Computed values

Task: estimate the r²SCAN+rVV10 result for 2H-molybdenum(IV) selenide in P63/mmc, No. 194.
Answer: per-atom electron population of the occupied Mo(4d) states 5.2, Mo 4d-band center vs. VBM (occupied states) -2.99 eV, per-atom electron population of the occupied Se(4p) states 4.2 and Se 4p-band center vs. VBM (occupied states) -3.51 eV